HISS run on monoclinic hafnium(IV) oxide, Ag interstitial defect, μ_tot(q = +3) = 0 μB, μ_tot(q = +2) = 1 μB (remark: the host also self-traps holes; such barriers missed their lab check, and real ones can be far lower) finished: classical hole-capture energy barrier from the crossing of the configuration-coordinate curves, initial charge +2 = 0.02 eV, hole capture barrier from Marcus theory (initial charge state +2) = 0.01 eV
DD-r²SCAN run on 4H-carborundum [P63mc], Au at the Si position, at the h site of Si, total magnetic moment 3 μ_B for q = 0 and 2 μ_B for q = -1 (remark: from an extrapolated curve; such barriers missed their lab check, and real ones can be far lower) finished: classical activation energy for electron capture at charge 0, from the CC diagram = 2.04 eV
HSE06 run on monoclinic gallium sesquioxide, C interstitial defect, μ_tot(q = -1) = 1 μB, μ_tot(q = -2) = 0 μB (remark: such barriers missed their lab check, and real ones can be far lower) finished: classical activation energy for electron capture at charge -1, from the CC diagram = 0.13 eV, nonradiative electron capture barrier in the Marcus approximation, charge state -1 before capture = 0.12 eV
HSE06 run on monoclinic indium gallium zinc oxide [P2/m], oxygen–gallium divacancy, cation-ordered structure, O site coordinated by 2 Ga + 2 Zn (mean distance 1.99 Å), total magnetic moment 1 μB for q = 0 and 0 μB for q = -1 (remark: the carrier changes its orbital on the way; from an extrapolated curve; such barriers missed their lab check, and real ones can be far lower) finished: classical hole-capture energy barrier from the crossing of the configuration-coordinate curves, initial charge -1 = 0.03 eV